At the HSE06@PBE level, CdHgS2 (R3m, No. 160) shows a calculated VBM–CBM gap of 1.08 eV.
According to r2SCAN0, AlO3Si (P-31m, No. 162) has a calculated VBM–CBM gap of 7.92 eV.
At the HSE06 level, Fe4MnPd4Pt3 (Pmmm, No. 47) (+1.5% shear, axes [100] and [010]) (remark: not the ground state) shows a calculated VBM–CBM gap of 0.00 eV.
Experiment gives ZnSe0.5Te0.5 (alloy, F-43m) a band gap of 2.12 eV. According to rSCAN, SeTeZn2 (Pmmn, No. 59) has a calculated VBM–CBM gap of 0.00 eV.
At the HSE06 level, Co2PdPt (P4/mmm, No. 123) (ferromagnetic configuration) shows a calculated VBM–CBM gap of 0.00 eV.
According to r2SCAN, Ti3Ni4 (R-3) has a calculated VBM–CBM gap of 0.00 eV.
According to rVV10, C34H44 (P-1, No. 2) (under an applied pressure of 1 GPa) (remark: doubtful: the cell isn't fully relaxed) has a calculated VBM–CBM gap of 1.40 eV.
According to LDA (VWN), As2LaMg2 (P-3m1, No. 164) ((0001) biaxial strain, ε = +3%) has a calculated VBM–CBM gap of 0.00 eV.
At the PBEsol level, Pt3Ag5 (Cmmm) (+2.25% shear strain between [100] and [010]) shows a calculated VBM–CBM gap of 0.00 eV.
At the LAK level, AlIn3P2Sb2 (Pm, No. 6) shows a calculated VBM–CBM gap of 0.00 eV.
At the r2SCAN+D3(BJ) level, Ca7Bi3O2 (I4/mmm) (+0.8% biaxial strain in the (001) plane) shows a calculated VBM–CBM gap of 0.00 eV.
At the HSE03 level, Ag4Ba2InSi3 (P-4m2, No. 115) shows a calculated VBM–CBM gap of 0.00 eV.